First-principles data

Crystal & Symmetry & Case & Theory & Remark & Result \\
\hline
LaSnSbO6 & P-31m & - & DFT-r2SCAN & - & cell parameter a 5.343 Å; unit-cell parameter c 10.55 Å; density 6.051 g/cm3; mean nearest-neighbour distance 2.066 Å; mean nearest-neighbour (NN) distance of lanthanum for a coordination number of 3 2.320 Å \\
RaHfO3 & Pm-3m & - & DFT-r2SCAN & - & cell parameter a 4.205 Å \\
In4Ga4Se7Te & Pm & - & r2SCAN+D3(BJ) & - & cell parameter a 6.799 Å; length of lattice vector b 3.926 Å; unit-cell parameter c 16.69 Å; lattice angle β of the conventional cell 90.39 degrees \\
Mg3CuZn2CdSi2 & Amm2 & - & DFT-r2SCAN & - & cell parameter a 4.064 Å; length of lattice vector b 11.19 Å; unit-cell parameter c 6.791 Å; density 4.689 g/cm3; mean nearest-neighbour distance 2.599 Å; mean nearest-neighbour (NN) distance of magnesium for a coordination number of 15 3.104 Å \\
ε-InSe & - & Cr_In defect (site 1 of 2), x_Cr = 25% & r2SCAN+rVV10 & - & cell parameter a 4.119 Å; unit-cell parameter c 14.93 Å; average nearest-neighbor distance at the 4-coordinate dopant site 2.463 Å; volume change per atom -6.828 % \\
Ti3WZn2 & P4/mmm & Au_Zn defect, 1 out of 8 & DFT-r2SCAN & - & cell parameter a 3.190 Å; unit-cell parameter c 9.284 Å; average nearest-neighbor distance at the 14-coordinate dopant site 2.954 Å; volume change per atom 0.752 % \\
Ta4NbC4 & I4/m & - & DFT-r2SCAN & - & cell parameter a 6.994 Å; unit-cell parameter c 4.474 Å \\
LiSc2RuO6 & P21/c & - & DFT-r2SCAN & not the ground state & cell parameter a 5.019 Å; length of lattice vector b 5.319 Å; unit-cell parameter c 9.053 Å \\
Ag2Al & P4/nmm & In_Ag defect (next to 12 Ag), 1 out of 16 & DFT-r2SCAN & - & cell parameter a 2.868 Å; unit-cell parameter c 12.39 Å; average nearest-neighbor distance at the 12-coordinate dopant site 2.941 Å; volume change per atom 1.003 % \\
Mg4Pd3In & P4/mmm & Tl substituting for In, 12.5% Tl & DFT-r2SCAN & - & cell parameter a 4.493 Å; unit-cell parameter c 6.785 Å; average nearest-neighbor distance at the 12-coordinate dopant site 3.020 Å; volume change per atom 0.133 % \\
Ge2Si7C & Imm2 & N substituting for C, 1 in 5 & DFT-r2SCAN & - & cell parameter a 3.721 Å; length of lattice vector b 3.769 Å; unit-cell parameter c 26.37 Å; average nearest-neighbor distance at the 4-coordinate dopant site 2.163 Å; volume change per atom 0.006 % \\
AlB2-type ScB2 & - & Pb_Sc defect, 1 out of 8 & DFT-r2SCAN & - & cell parameter a 3.137 Å; unit-cell parameter c 3.651 Å; average nearest-neighbor distance at the 12-coordinate dopant site 2.677 Å; volume change per atom 3.189 % \\
SnSb2Te4 & R-3m & S_Te defect (3-fold site), 1 out of 16 & r2SCAN+rVV10 & - & cell parameter a 4.308 Å; unit-cell parameter c 41.96 Å; average nearest-neighbor distance at the 3-coordinate dopant site 2.696 Å; volume change per atom -1.455 % \\
ZrNb3C2N2 & P4/mmm & Pb substituting for Zr, 1 in 4 & DFT-r2SCAN & - & cell parameter a 3.195 Å; unit-cell parameter c 9.102 Å; average nearest-neighbor distance at the 6-coordinate dopant site 2.361 Å; volume change per atom 2.341 % \\
AgZn2Ga & P4/mmm & Co_Zn defect, 1 out of 16 & DFT-r2SCAN & - & cell parameter a 3.408 Å; unit-cell parameter c 5.365 Å; average nearest-neighbor distance at the 10-coordinate dopant site 2.657 Å; volume change per atom -1.392 % \\
InGa3P3As & Amm2 & Sn substituting for Ga (next to 1 As and 3 P), 1 in 12 & DFT-r2SCAN & - & cell parameter a 3.999 Å; length of lattice vector b 8.031 Å; unit-cell parameter c 11.32 Å; average nearest-neighbor distance at the 4-coordinate dopant site 2.588 Å; volume change per atom 2.374 % \\
In5Sn3 & P4/mmm & Ag substituting for In (site 1 of 3), 1 in 20 & DFT-r2SCAN & - & cell parameter a 3.502 Å; unit-cell parameter c 17.27 Å; average nearest-neighbor distance at the 12-coordinate dopant site 3.246 Å; volume change per atom -0.941 % \\
ordered Cs$_{0.5}$Rb$_{0.5}$BrF & I4mm & K replacing Rb, 1 out of 5 & DFT-HSE06 & - & cell parameter a 4.202 Å; unit-cell parameter c 20.14 Å; average nearest-neighbor distance at the 5-coordinate dopant site 2.810 Å; volume change per atom -0.783 % \\
Mg2Pb2S3Se & Pm & Cl_S defect (site 3 of 3), 1 out of 12 & DFT-r2SCAN & - & cell parameter a 6.807 Å; length of lattice vector b 3.927 Å; unit-cell parameter c 7.203 Å; average nearest-neighbor distance at the 3-coordinate dopant site 2.597 Å; volume change per atom 0.340 % \\
ordered In0.5Ga0.5Se & P3m1 & - & r2SCAN+D3(BJ) & - & cell parameter a 3.881 Å; unit-cell parameter c 16.53 Å \\
Ga2B3P5 & Imm2 & Si_P defect (next to 1 B), 1 out of 15 & DFT-r2SCAN & - & cell parameter a 3.384 Å; length of lattice vector b 17.67 Å; unit-cell parameter c 4.912 Å; average nearest-neighbor distance at the doped site 1.993 Å; volume change per atom -0.173 % \\
Ba3Ti4O9 & R-3m & Cs_Ba defect (12-fold site), 1 out of 6 & DFT-r2SCAN & - & cell parameter a 5.670 Å; unit-cell parameter c 22.96 Å; average nearest-neighbor distance at the 12-coordinate dopant site 2.985 Å; volume change per atom 0.826 % \\
CrHfCN & P4/mmm & W_Hf defect, 1 out of 8 & DFT-r2SCAN & - & cell parameter a 3.157 Å; unit-cell parameter c 4.319 Å; average nearest-neighbor distance at the 6-coordinate dopant site 2.142 Å; volume change per atom -1.268 % \\
PdAl2 & Fm-3m & Mn_Al defect, 1 out of 32 & DFT-r2SCAN & - & cell parameter a 5.907 Å; average nearest-neighbor distance at the 4-coordinate dopant site 2.598 Å; volume change per atom 0.248 % \\